Calculated properties

PBE+D3(BJ) predicts that the gold aluminum selenide AuAlSe2 (Pmn2_1) has a longest distance from Se to its first shell of neighbours of 2.610 Å.

rev-vdW-DF2 gives ordered ZnS0.25Se0.75 (Pmm2) (pressurized to 2 GPa) a longest distance from Se to its first shell of neighbours of 2.602 Å and a change in volume of -5.365 %.

PBE predicts that ordered Sr0.75Ca0.25Se (Cmmm) (-0.8% equibiaxial strain in (001)) has a longest distance from Se to its first shell of neighbours of 3.158 Å and a strain normal to the (001) plane of 0.527 %.

r2SCAN+rVV10 predicts that Pb3SeO6 (Cmcm) (at 1.5 GPa) has a longest distance from Se to its first shell of neighbours of 1.652 Å and a change in volume of -3.998 %.